Simulation summary

optB88-vdW//rev-vdW-DF2 gives the elementary step RhCl₂* → RhCl* + Cl* on Cl-covered Rh(211) with 3.7 preadsorbed Cl atoms per nm² (1.07 nm² cell) (remark: the same calculation in rev-vdW-DF2 missed its lab check on clean surfaces' barriers) an activation barrier relative to the adsorbed reactant of 0.34 eV, a reverse activation barrier from the separately adsorbed products of 0.32 eV and a transition-state destabilization relative to the clean surface, both energies referenced to the gas (positive = less stable) of 0.69 eV.
optB88-vdW//rev-vdW-DF2 predicts that the bond scission of adsorbed CH₃OH that gives CH₂OH* and H* on ruthenium (101̄1) (remark: the same calculation in rev-vdW-DF2 missed its lab check) has an activation barrier relative to the adsorbed reactant of 0.62 eV and a transition-state energy referenced to the vapor-phase reactant of -0.23 eV.